| Crystal | System | Method | Remark | Emission peak energy for radiative electron capture in charge state +6 [eV] |
|---|---|---|---|---|
| rutile tin(IV) oxide | W interstitial (Wᵢ) | r2SCAN with HSE06 band edges | a lower state may be missing; an unsure finite-size correction; the guest may have taken a host atom's site; such peaks were too low in GaN | 1.01 |